Simulation summary

[CCSD(T)//ωB97X-D3(BJ)] gaseous Hf(SH), name: (sulfanyl)hafnium (remark: not checked against measurements): anion vertical detachment energy (after anion rearrangement) = 2.08 eV